Computed values

Crystal; Space group; System; Method; avg. NN distance r_NN [Å]; Slab thickness between the outermost nuclei [Å]; Shortest nearest-neighbor distance [Å]
tetragonal Nb-In compound Nb8In; I4/mmm, #139; (100)-oriented surface, 14.7 Å thick; DFT-r2SCAN; 2.792; 13.21; 2.634
orthorhombic Sr2IrO3 (strontium iridium oxide); Immm, #71; (100)-oriented surface, 3.6 Å thick; DFT-r2SCAN; 2.100; 2.157; 1.914
rhombohedral Cd4S3Te; R3m, #160; (11-20)-oriented surface, 8.5 Å thick; DFT-HSE06; 2.527; 7.642; 2.466
tetragonal VW2Ge3Si3; I4mm, #107; (110)-oriented surface, 6.8 Å thick; DFT-r2SCAN; 2.529; 4.938; 2.458